Calculations on the (10-10) face of Cs2LaAgI6 (#164) (slab thickness = 14.5 Å) with DFT (PBEsol) yield an E_vac − E_CBM of 2.60 eV. Calculations on the (110) face of CsHSe (#11) (slab thickness = 10.8 Å) with mBEEF yield an E_vac − E_CBM of 1.28 eV. Calculations on a nanosheet of InNbO3 (#148) (1-layer) with mBEEF yield an E_vac − E_CBM of 3.45 eV. Calculations on the (110) face of NaPbIrH6 (#216) (slab thickness = 7.8 Å) with DFT (PBEsol) yield an E_vac − E_CBM of 2.87 eV. Calculations on the (100) face of Ra2MgF6 (#139) (slab thickness = 8.2 Å) with DFT (PBEsol) yield an E_vac − E_CBM of 1.47 eV. Calculations on the (010) face of BeGeN2 (#33) (slab thickness = 11.8 Å) with vdW-DF2 yield an E_vac − E_CBM of 3.86 eV. With HISS, we obtain for a neutral Se_Ga center (next to 1 Ga, 1 S and 2 Se) in a sheet of ordered GaSe0.5S0.5 (32-site supercell) (remark: doubtful) an E_vac − E_CBM of 4.81 eV. Calculations on a nanosheet of MoSeTe (#44) (1-layer) with HISS yield an E_vac − E_CBM of 3.86 eV.